First-principles data

LaIrGa in Pnma / r2SCAN / intensity reflection coefficient at 450 nm 49 % / intensity reflection coefficient at 550 nm 54 % / intensity reflection coefficient at 633 nm 51 % / intensity reflection coefficient at 650 nm 51 %
CaMgIr in Pnma / r2SCAN / intensity reflection coefficient at 450 nm 52 % / intensity reflection coefficient at 550 nm 53 % / intensity reflection coefficient at 633 nm 54 % / intensity reflection coefficient at 650 nm 54 %